First-principles data

Task: estimate the r2SCAN+rVV10 result for RuBi4Br2 (C2/m).
Answer: mean electron mass 0.56 m_e

Q: What does DFT-r2SCAN give for TiHfLi4N4 (P2/m, No. 10)?
A: The calculated band gap is 1.37 eV.

Task: estimate the r2SCAN+rVV10 result for Lu2PClF (P-3m1).
Answer: energy of formation -2.56 eV/atom

Q: What does DFT-r2SCAN give for Pd3YbS4 (Pm-3n, No. 223)?
A: The density is 7.00 g/cm³, the energy above competing phases is -32 meV/atom, the cohesive energy is 4.26 eV/atom and the states at Fermi level is 0.74 per eV per atom.

Task: estimate the DFT-r2SCAN result for Ti2Tc (I4/mmm).
Answer: phonon-limited resistivity at 300 K 48.6 μΩ cm

Task: estimate the r2SCAN+U result for Ga2Mn2O7 (Fd-3m, No. 227).
Answer: density-of-states mass of the electrons 0.24 mₑ, electrons' least distance to the next band, among the states near their edge 1.42 eV, electron mass in the lightest direction 0.39 mₑ, electron mass in the heaviest direction 0.39 mₑ, electrons' distance to the next band at their edge 1.49 eV and density-of-states mass of the holes 4.94 mₑ

Q: What does DFT-r2SCAN give for TlK3O2 (Imm2, No. 44)?
A: The calculated band gap is 1.12 eV.

Q: What does DFT-PBEsol give for SnRhNa (Pnma, No. 62)?
A: The net moment is 0.00 μB/atom.